Simulation summary

We ran HSE06 hybrid DFT on cubic TiZrBa$_{2}$O$_{6}$ (space group Fm$\bar{3}$m) and found that its computed minimum direct band gap is 3.904 eV.
We ran WC on trigonal SbGa$_{3}$N$_{3}$As (space group P3m1) and found that its DOS within ~0.2 eV of E$_{F}$ is 0.247 states/eV per atom.
We ran PET-MAD-S 1.6 (machine-learned potential) on Ba4Hg2BiAsSb2 (space group Pm) (remark: without LO-TO splitting) and found that its highest Γ-point phonon frequency is 155 cm^-1.
We ran r2SCAN meta-GGA on monoclinic Sr$_{3}$BaI$_{4}$Br$_{4}$ (space group Pm) and found that its enthalpy of formation is -2.38 eV per atom.
When rhombohedral Pb$_{3}$Ge$_{2}$S$_{3}$Se$_{2}$ (space group R3m) is calculated with HSE06 hybrid DFT, the atomic volume is 25.3 A^3/atom.
We ran r2SCAN meta-GGA on TaRh2B4 (space group Immm) (-0.75% uniaxial strain along [001]) and found that its atomic volume is 9.4 A^3/atom.
We ran HSE06 hybrid DFT on tetragonal Zn$_{2}$Hg$_{2}$CaSe$_{5}$ (space group I$\bar{4}$m2) and found that its computed energy gap is 1.40 eV.
When trigonal Al$_{4}$AsSb$_{3}$ (space group P3m1) (-1.5% uniaxial strain along [0001]) is calculated with PET-OMat-S (machine-learned potential), the E(ε) − E(0) is 1.893 meV/atom and the uniaxial normal stress (compression negative) is -1.449 GPa.